First-principles data

crystal; symmetry; case; theory; remark; calculated bandgap narrowing [eV]; valence band maximum relative to that of the perfect crystal [eV]; conduction band offset relative to the perfect crystal (positive upward) [eV]
GaN; F-43m, No. 216; CTB on (111), rotational twin, periodic images 34 Å apart; r2SCAN; "not checked against measurements; a shift away from the gap comes only from the repetition"; -0.006; 0.006; 0.013
InSb; F-43m; antiphase boundary on (110), after sliding sideways from the ideal structure, under 3% tensile strain along the plane's normal, counting the work against that constant stress, repeated every 31 Å; HSE06 on r²SCAN geometries; "not checked against measurements; the cell has little or no gap; a shift away from the gap comes only from the repetition"; 0.053; 0.112; 0.059